Formula & Case & Theory & Remark & Result \\
\hline
bond-breaking step MoO2Br2* → MoO2Br* + Br* on oxygen-precovered molybdenum (110), 6.2 O nm⁻² & surface cell area 1.12 nm² & harmonic transition-state theory on r2SCAN+rVV10//rev-vdW-DF2 & the same calculation in rev-vdW-DF2 missed its lab check on clean surfaces' barriers; the layer rearranges into a higher form than its reference, and a lower one may exist; may be too fast, as any rise to the separated fragments isn't counted & log₁₀ of the reaction probability per gas-surface collision at 300 °C, without blocking by the layer 0.0 \\
reaction Ru(EtCp)(dmpd)* → Ru(cyclo[C(CHCH3)CHCHCHCH])(dmpd)* + H* on Ru(0001) precovered with 5.0 H per nm² & 1.59 nm² cell, dmpd: 2,4-dimethylpentadienyl & harmonic transition-state theory on RPBE//rev-vdW-DF2 & the search may have missed a lower arrangement of the layer; any barrier to entering the layer is left out; may be too fast, as any rise to the separated fragments isn't counted & log₁₀ of the reaction probability per gas-surface collision at 300 °C, without blocking by the layer -15.3 \\
the reaction Rh(acac)(cod)* → Rh(cod)* + acac* on Rh(111) precovered with 0.6 acac per nm² & 1.57 nm² cell, acac: acetylacetonate, cod: 1,5-cyclooctadiene & harmonic transition-state theory on RPBE//rev-vdW-DF2 & DFT didn't follow the whole path; may be too fast, as any rise to the separated fragments isn't counted & log₁₀ of the reaction probability per gas-surface collision at 300 °C, without blocking by the layer -13.9 \\
dissociation of HCN* into CH* and N* on the Si-terminated (112) surface of tetragonal MoSi2 precovered with 16.9 Si/nm² & surface cell area 1.24 nm² & harmonic transition-state theory on rev-vdW-DF2 & this method missed its lab check on clean surfaces' barriers; the layer has a lower arrangement that the search missed; the barrier may be too high, as the path starts above the reactants' lowest state; the surface itself rearranges; counts from the reactant's rearranged layer; the top may be too high, as its layer is in a higher form than the reactant's & log10 of the reactive sticking coefficient at 300 °C -0.1 \\
dissociation of adsorbed NH3 to adsorbed NH2 and H on Ir(111) with 3.1 preadsorbed acetylacetonate ligands per nm² & 1.61 nm² cell, acac: acetylacetonate & harmonic transition-state theory on r2SCAN+rVV10//rev-vdW-DF2 & the same calculation in rev-vdW-DF2 missed its lab check on clean surfaces' barriers; the layer has a lower arrangement that the search missed; the layer rearranges into a lower form than its reference; the search may have missed a lower arrangement of the layer & log₁₀ of the reaction probability per gas-surface collision at 300 °C, without blocking by the layer -5.2 \\